First-principles data

DFT-PBEsol run on CoPtSi₄ (space group R3̄m, No. 166) finished: D_calc = 7.167 g/cm³, mean nearest-neighbour distance = 2.323 Å, lattice constant a = 3.883 Å, unit cell dimension c = 39.01 Å, average Pt-site bond length (8 nearest neighbors) = 2.473 Å
DFT-r2SCAN run on MgZn₄S₅ (space group R3m, No. 160) finished: calculated Eg = 2.83 eV
DFT-PBE run on Ga2Al2N3As (space group P3m1), on the lattice of Ga2Al2N3P finished: mean nearest-neighbour distance = 1.992 Å, average As-site bond length (4 nearest neighbors) = 2.340 Å
DFT-PBE run on Mg₄GeSiO₈ (space group P3m1, No. 156) finished: calculated minimum direct energy gap = 4.047 eV